DFT results

Calculations on cubic VW₃ (space group Fm3̄m) with r²SCAN yield an electrical resistivity at 300 K of 4.2 μΩ-cm.